Computed values

Formula	Space group	Case	Functional	Remark	Result
InZnGa6	P4/mmm	-	vdW-DF3-opt1	doubtful: it includes the strain energy of another functional's geometry	formation energy per atom 0.05 eV per atom
calcium pyroniobate	Cmc2$_{1}$, no. 36	on the lattice of Sr2Nb2O7	PBEsol	-	lowest Γ-point phonon frequency excluding acoustic modes (imaginary reported as negative) 14.74 cm^-1
Zn$_{2}$Au$_{2}$Sr	I4/mmm, no. 139	-	r2SCAN	-	calculated bandgap energy 0.00 eV
CaYAg<sub>2</sub>Ge<sub>2</sub>	P-3m1, #164	-	PET-OMat-S (machine-learned potential)	-	lowest Γ-point phonon frequency excluding acoustic modes (imaginary reported as negative) -43.24 cm^-1